First-principles data

rev-vdW-DF2 predicts that C2H2 adsorbed on Al/Co-terminated CoAl(110) precovered with 7.7 Al(CH3) per nm² (0.91 nm² cell) has a Δφ on adsorption of -0.18 eV and a highest harmonic vibrational frequency of the adsorbate of 2959 cm⁻¹.

rev-vdW-DF2 predicts that Ru(CH2CHCHCH2)(PhEt) adsorbed on Ru(0001) precovered with 7.5 NH per nm² (1.59 nm² cell, PhEt: ethylbenzene) (remark: an adsorbate's ring lies on the surface, and has nearly left its metal; the layer has a lower arrangement that the search missed) has a Δφ on adsorption of -0.03 eV.

rev-vdW-DF2 gives HN(CH₃)₂ at Al-terminated TiAl(110) (γ phase) precovered by 8.8 C per nm² (supercell area of 1.37 nm²) (remark: the surface itself rearranges; the layer rearranges into a lower form than its reference; the layer has a lower arrangement that the search missed; may include a further rebuilding of the surface; the layer is metastable) a Δφ on adsorption of -0.88 eV and a highest harmonic vibrational frequency of the adsorbate of 3040 cm⁻¹.

rev-vdW-DF2 gives Al(CH3)2 adsorbed on Al-terminated Al3Ti(110) precovered with 8.6 CH3 per nm² (1.4 nm² cell) (remark: the layer rearranges into a lower form than its reference; an adsorbed state may be short-lived; the layer is metastable) a Δφ on adsorption of 0.16 eV and a highest harmonic vibrational frequency of the adsorbate of 3072 cm⁻¹.